At the HSE06+SOC level, mobile electrons in La5GaTe8 in I-4, No. 82 shows a S (900 K, doping 1e+18 cm⁻³) of -636 μV/K, a S (900 K, doping 1e+19 cm⁻³) of -442 μV/K, a S (900 K, doping 1e+20 cm⁻³) of -264 μV/K and a S (900 K, doping 1e+21 cm⁻³) of -141 μV/K. At the r2SCAN level, Cd5OS4 in I-4m2, No. 119 shows a highest lattice vibrational frequency of 421 1/cm and a highest Γ-point LO phonon wavenumber of 395 1/cm. According to r2SCAN, AgGa3As2Se2 in P-4m2, No. 115 (absolute temperature 300 K) has a third- to second-order force ratio F3/F2 in percent at classical thermal displacements of 19, a four-phonon share of heat-carrying phonon scattering in per cent of 23 and a percentage of κ_lat carried by phonon coherences of 5. According to r2SCAN, CuAlF6 in R-3, No. 148 has a F_vib(50 K) of 65 meV atom⁻¹, a F_vib(100 K) of 64 meV atom⁻¹, a F_vib(200 K) of 56 meV atom⁻¹, a F_vib(298 K) of 41 meV atom⁻¹, a F_vib(600 K) of -42 meV atom⁻¹ and a F_vib(1000 K) of -208 meV atom⁻¹. According to r2SCAN+SOC, electrons in BaGa2Se2S2 in Cccm has a S (900 K, doping 1e+18 cm⁻³) of -541 μV/K, a S (900 K, doping 1e+19 cm⁻³) of -345 μV/K, a S (900 K, doping 1e+20 cm⁻³) of -171 μV/K and a S (900 K, doping 1e+21 cm⁻³) of -73 μV/K. According to HSE06+SOC, mobile holes (h⁺) in Cu2CdSiTe2S2 in C2, No. 5 has a maximum PF/τ at room temperature with a Seebeck coefficient of at least 100 μV/K in magnitude of 4.0 ×10¹⁰ W/(m K² s). At the r2SCAN+U level, Mg2NiO3 in P-3m1 (remark: without LO-TO splitting) shows a top zone-centre optical mode of 644 1/cm. According to r2SCAN, Hf2(PO4)2(SO4) in Cc, No. 9 has a frequency of the strongest Raman-active phonon of 1117 1/cm, an area % of the strongest Raman peak of 7, a scattering efficiency of the strongest Raman line of 17 ×10⁻⁹ per cm per sr, a Raman scattering efficiency integrated over the whole spectrum of 240 ×10⁻⁹ per cm per sr and an average electronic permittivity εel of 2.69.